Within HSE06 ΔSCF on r2SCAN+rVV10 geometries, a surface Hf atom (bonded to 3 O and 3 F, and to O of the adsorbate; 2.7 Å below the adsorbate-free surface's top heavy atom) beside intact adsorbed EtOH on a-HfO$_{2}$ (6.7 F/nm²) (coverage 0.84 × 10¹⁴ cm⁻²) (remark: its lab check passed, but had no case like this; one small patch, and a learned potential made the glass; the surface is metastable, as it has a lower form; a bond of the surface opens; less sure for a transition metal in a compound) is found to have a XPS chemical shift of Hf 4f7/2 from the substrate component of 0.71 eV.